Simulation summary

[r2SCAN] tetragonal HfNb5VN7 (hafnium niobium vanadium nitride) [I4mm, no. 107]: energy of formation = -1.3 eV/atom